reaction Mo(N(CH3)2)* → Mo(CH3NCH2)* + H* on Si-terminated Mo5Si3(110) by RPBE//rev-vdW-DF2 (remark: this method puts whole depositions too far uphill) => reaction energy (each species adsorbed separately) 0.66 eV
reaction Ir(C2H4)2(Cp)* → Ir(C2H4)(Cp)* + C2H4* on Ir(211) by r2SCAN+rVV10//rev-vdW-DF2 (remark: this method puts whole depositions too far uphill) => reaction energy (each species adsorbed separately) -1.89 eV
OH-terminated amorphous Al2O3 (7.2 OH nm⁻²), reaction O-H* + PH3 → O-PH2* + H2, lateral cell area: 1.11 nm² by r2SCAN+rVV10 (remark: not checked against measurements; one patch of a glass that a learned potential made; other bonds change too; the slab has a lower form) => reaction energy (from the separated reactants to the adsorbed products) -0.18 eV, reaction energy (from the separated reactants to the separated products) -0.11 eV, desorption energy of the gaseous product 0.07 eV
decomposition of surface-bound CH3CHCH2 to surface-bound CH3CHCH and hydrogen adatom on Mo(321) by rev-vdW-DF2 (remark: not checked against measurements) => reaction energy (each species adsorbed separately) -0.47 eV
the reaction CHCHCHC(CH)CHC* + O* → CCHCHC(CH)CHC* + OH* on Rh(111) by optB88-vdW//rev-vdW-DF2 (remark: not checked against measurements) => reaction energy (each species adsorbed separately) 0.18 eV
reaction between adsorbed IrH(PF3)4 and one hydrogen adatom yielding surface-bound Ir(PF3)4 and H2 on the Si-terminated (011) face of IrSi (axes chosen so that b < a < c) by r2SCAN+rVV10//rev-vdW-DF2 (remark: this method puts whole depositions too far uphill) => reaction energy (each species adsorbed separately) 0.26 eV
reaction Ni(dmap)2* + H* → Ni(dmap)* + Hdmap* on Al/Ni-terminated NiAl(110), Hdmap: 1-dimethylamino-2-propanol, dmap: 1-dimethylamino-2-propoxide by rev-vdW-DF2 (remark: this method puts whole depositions too far uphill) => reaction energy (each species adsorbed separately) -0.63 eV
Cu2O(100) with 5.6 bridging OH/nm² (model of native copper oxide), reaction O-H* + HfCp(OMe)3 → O-Hf(OMe)3* + CpH (HfCp(OMe)3 = (cyclopentadienyl)trimethoxohafnium), lateral cell area: 1.43 nm² by HSE06-D3(BJ)//r2SCAN+rVV10 (remark: not checked against measurements) => reaction energy (from the separated reactants to the adsorbed products) -1.32 eV, reaction energy (from the separated reactants to the separated products) -0.84 eV, desorption energy of the gaseous product 0.49 eV
Si(100)-(2×1):H with one H per dimer atom, reaction HfCpCl3 → Hf(C5H5)Cl2* + Cl* (opening one of the surface's Si-Si bonds; HfCpCl3 = trichloro(cyclopentadienyl)hafnium), lateral cell area: 1.18 nm² by r2SCAN+rVV10 (remark: not checked against measurements) => reaction energy (from the separated reactants to the adsorbed products) 0.52 eV
bare Ru(0001), reaction Ru(tmm)(CO)3 → C7H5O3Ru* + H* (by C-H scission; Ru(tmm)(CO)3 = tricarbonyl(trimethylenemethane)ruthenium) at a full inhibitor layer of pyridine (bound by pyridine → pyridine*; 2.5 per nm²), 1.57 nm² cell by optB88-vdW//r2SCAN+rVV10 (remark: not checked against measurements; the inhibitors move aside, over an unknown barrier) => reaction energy (from the separated reactants to the adsorbed products) -0.32 eV
the reaction SiH2CH3* → SiHCH3* + H* on Si-terminated tetragonal WSi2(112) by r2SCAN+rVV10//rev-vdW-DF2 (remark: not checked against measurements) => reaction energy (each species adsorbed separately) -0.54 eV
the reaction IrCl(CO)3* + AlI2* → Ir(CO)3* + AlClI2* on Al/Ir-terminated IrAl(110) by optB88-vdW//rev-vdW-DF2 (remark: this method puts whole depositions too far uphill) => reaction energy (each species adsorbed separately) -1.41 eV
reaction Mo((CH3)3CN)2* → Mo((CH3)3CN)* + (CH3)3CN* on Si-terminated hexagonal MoSi2(10-11) by r2SCAN+rVV10//rev-vdW-DF2 (remark: this method puts whole depositions too far uphill) => reaction energy (each species adsorbed separately) -0.44 eV
As2Se3 (amorphous), reaction As-As + H2O → As-OH + H-As of one molecule with one As-As bond, at one 2.48 Å bond picked as typical, with the attacked As bonded to 2 Se and 1 As, and the leaving As to 2 Se and 1 As at angles of 87° and 88° to the bond by rev-vdW-DF2 on r2SCAN+rVV10 geometries (remark: the same calculation in r2SCAN+rVV10 missed its lab check on reaction energies; a learned potential made the glass) => reaction energy (from the free gas and the empty glass, negative if favourable) 0.89 eV
reaction Ti(cyclo[CCHCHCHCH])(N(CH3)2)3* → Ti(N(CH3)2)3* + cyclo[CCHCHCHCH]* on N/Ti-terminated TiN(100) by rev-vdW-DF2 (remark: this method puts whole depositions too far uphill) => reaction energy (each species adsorbed separately) 0.92 eV
surface reaction SiFCH3* → SiCH3* + F* on the Si-terminated MnP-type RhSi(011) surface (axes b < a < c) by rev-vdW-DF2 (remark: not checked against measurements) => reaction energy (each species adsorbed separately) 0.01 eV